Simulation summary

| Crystal | Symmetry | Case | Theory | Result |
|---|---|---|---|---|
| Co4FeNi | P4/mmm | - | r2SCAN | density 8.79 g/cm³; energy above competing phases 46 meV/atom; cohesive energy 4.72 eV/atom; states at Fermi level 0.50 per eV per atom |
| Hf2ZrN4 | Cmcm | - | r2SCAN | lattice thermal conductivity in its best direction at 300 K by the Boltzmann equation in r2SCAN 19.88 W/(m K) |
| discandium trisulfide (Sc2S3) | Immm | temperature: 300 | r2SCAN | lattice thermal conductivity in its best direction at 300 K by the Boltzmann equation in r2SCAN 13.62 W/(m K); mean lattice thermal conductivity with one isotope of each element at 300 K by the Boltzmann equation in r2SCAN 10.89 W/(m K); share of the heat-carrying phonons' scattering that is by four-phonon collisions at 300 K by the Boltzmann equation in r2SCAN 7.7 %; free path beyond which half of the heat is carried at 300 K by the Boltzmann equation in r2SCAN 44.6 nm; lattice thermal conductivity along a at 300 K by the Boltzmann equation in r2SCAN 13.62 W/(m K); lattice thermal conductivity along b at 300 K by the Boltzmann equation in r2SCAN 7.61 W/(m K) |
| KO6Sb2Ta | P-3m1 | - | r2SCAN | bulk modulus 35 GPa |
| AuInTe4Zn2 | I-4 | - | HSE06 | calculated band gap 1.00 eV |
| CaLa3Al6Th4Si6O10 | R3m | - | r2SCAN | formation energy -2.27 eV per atom |
| Cs2NiTe2 | Pbam | temperature: 600, doping: 21 | r²SCAN with spin-orbit coupling | conductivity mass with 10²¹ electrons per cm³ at 600 K 1.39 mₑ; peak power factor with electrons at 600 K for 10 fs 56.9 μW/(cm K²); peak power factor with electrons at 600 K for 10 fs along the best axis 166.4 μW/(cm K²); conductivity mass with 10²¹ holes per cm³ at 600 K 5.41 mₑ; peak power factor with holes at 600 K for 10 fs 26.9 μW/(cm K²); peak power factor with holes at 600 K for 10 fs along the best axis 75.8 μW/(cm K²) |
| O3PaTl | Pm-3m | - | r2SCAN | volume 16.8 Å³ per atom |
| Ge2Se3 | R-3m | - | vdW-DF-cx | volume 21.7 Å³ per atom |
| Al4In5P9 | I-4m2 | - | r²SCAN+rVV10 | formation energy -0.51 eV per atom |
| Au3La3Sb4 | I-43d | temperature: 300, bands: hse06, carriers: electrons, doping: 19 | phonons at Γ and the response to a field (r²SCAN) | static permittivity, as AMSET was given it 28.7; polar phonon's effective energy 13 meV |
| BIr3Sc | P4/mbm | - | r²SCAN, with independent particles | film's extinction coefficient k at 365 nm 2.96; film's refractive index n at 365 nm 2.80 |
| strontium tin oxide (SrSnO3) | Cmcm | - | r²SCAN with the gap of HSE06, with independent particles | highest principal long-wave refractive index 1.95; energy of the single oscillator that stands for its dispersion 9.9 eV |
| BTaW2 | Cmcm | - | PBEsol | formation energy -0.43 eV per atom |
| Al12Li12Mg5 | I-43m | - | r2SCAN | width of the hyperbolic range of photon energy 0.00 eV; chroma C* 2; lightness L* 87; redness a* -1; yellowness b* -2; least plasma energy over polarisations 2.93 eV |
| AlN2O4Si2Y | C2/c | temperature: 300 | r2SCAN | lattice thermal conductivity along c at 300 K by the Boltzmann equation in r2SCAN 11.84 W/(m K) |